DFT results

We ran rev-vdW-DF2 on the reaction SiBrI* → SiI* + Br* on Si-terminated HfSi(210) (axes b < c < a) and found that its Br-Si distance in the transition state (breaking bond) is 3.18 Å, its magnitude of the transition state's imaginary frequency (rigid slab) is 77 cm-1, its net Bader charge on the adsorbate in the transition state is -0.84 e and its zero-point correction to the forward barrier is -0.01 eV.